aluminium selenide (Cc, #9) by hybrid DFT (HSE06) => magnetization M 0.0 Bohr magnetons per atom
1T-hafnium ditelluride (P-3m1, #164) by DFT (r2SCAN) => magnetization M 0.0 Bohr magnetons per atom